Calculated properties

According to DFT (PBE), a (100) slab of RuCuBaAs<sub>2</sub> in I-4m2 (8.3 Å slab) has a computed VBM–CBM gap of 0.00 eV.